Calculated properties

Calculations on BaCa(OH)₂Cl₂ [P3m1] with DFT (r2SCAN) yield an E(VB) − E(VB−1) of 0.00 eV.
With DFT (r2SCAN), we obtain for FrS2AtO8 [C2/m] an E(VB) − E(VB−1) of 0.45 eV.
With r2SCAN+rVV10, we obtain for K₂BaSn₂S₄ [C2/m] an E(VB) − E(VB−1) of 1.34 eV.
With r2SCAN+rVV10, we obtain for Cs2LaNdSe4 [P2/m] an E(VB) − E(VB−1) of 0.00 eV.
With DFT (r2SCAN), we obtain for YHPo [P-6m2] an E(VB) − E(VB−1) of 0.10 eV.
With r2SCAN+rVV10, we obtain for Ca₄BiAsBr₂ [P2/m] an E(VB) − E(VB−1) of 0.26 eV.
Calculations on K2TiBr4Cl2 [C2/m] with r2SCAN+rVV10 yield an E(VB) − E(VB−1) of 0.16 eV.
With r2SCAN+rVV10, we obtain for Sn2(BF4)F3 [Pnma] an E(VB) − E(VB−1) of 0.00 eV.
Calculations on NaSn(C₂O₄)F·H₂O [P-1] with r2SCAN+rVV10 yield an E(VB) − E(VB−1) of 0.34 eV.
Calculations on C₆H₁₂N₂O₇Te [P-1] with r2SCAN+rVV10 yield an E(VB) − E(VB−1) of 0.05 eV.
With r2SCAN+rVV10, we obtain for Sr₃Si₂As₄ [C2/c] an E(VB) − E(VB−1) of 0.07 eV.
With DFT (r2SCAN), we obtain for KAuO₂ [Cmcm] an E(VB) − E(VB−1) of 0.01 eV.
With r2SCAN+rVV10, we obtain for AsPSe₄ [C2/c] an E(VB) − E(VB−1) of 0.34 eV.
With r2SCAN+rVV10, we obtain for Po₂Se [P6₃mc] an E(VB) − E(VB−1) of 0.43 eV.
With DFT (r2SCAN), we obtain for Ge₂P₂S₆ [P2₁/c] an E(VB) − E(VB−1) of 0.17 eV.
With r2SCAN+rVV10, we obtain for C16H11OCl [P1] an E(VB) − E(VB−1) of 0.27 eV.
With r2SCAN+rVV10, we obtain for Ba3Se2S [P-3m1] an E(VB) − E(VB−1) of 0.00 eV.
With DFT (r2SCAN), we obtain for Ba₃MgRe₂N₆ [P-3m1] an E(VB) − E(VB−1) of 0.60 eV.
Calculations on C₈H₉NO [P-1] with r2SCAN+rVV10 yield an E(VB) − E(VB−1) of 0.01 eV.
With DFT (r2SCAN), we obtain for SrYGa₃O₇ [Cmm2] an E(VB) − E(VB−1) of 0.00 eV.
With DFT (r2SCAN), we obtain for AcBeBrF₄ [C2/m] an E(VB) − E(VB−1) of 0.70 eV.
Calculations on MgCuH3 [Ama2] with DFT (r2SCAN) yield an E(VB) − E(VB−1) of 0.92 eV.
With r2SCAN+rVV10, we obtain for C₂₂H₃₄O₄ [P-1] an E(VB) − E(VB−1) of 0.09 eV.
Calculations on C₁₁H₁₄Cl₂O [P2₁] with r2SCAN+rVV10 yield an E(VB) − E(VB−1) of 0.00 eV.
Calculations on RbUO3Br [P21/m] with DFT (r2SCAN) yield an E(VB) − E(VB−1) of 0.13 eV.
With DFT (r2SCAN), we obtain for PbMgHg₂F₈ [P2/m] an E(VB) − E(VB−1) of 0.48 eV.
With r2SCAN+rVV10, we obtain for C₁₂H₁₈MoS₆ [P-1] an E(VB) − E(VB−1) of 0.00 eV.
With r2SCAN+rVV10, we obtain for NaBiPo₂ [R-3m] an E(VB) − E(VB−1) of 0.08 eV.
Calculations on As₂S₃ [R-3m] with r2SCAN+rVV10 yield an E(VB) − E(VB−1) of 0.39 eV.
With r2SCAN+rVV10, we obtain for Rb₆AuI₂Br₃ [C2/m] an E(VB) − E(VB−1) of 0.57 eV.
With r2SCAN+rVV10, we obtain for C6H10Cl6N4Sn [P21/c] an E(VB) − E(VB−1) of 0.00 eV.
With r2SCAN+rVV10, we obtain for BaYAgSe₃ [Cmcm] an E(VB) − E(VB−1) of 0.00 eV.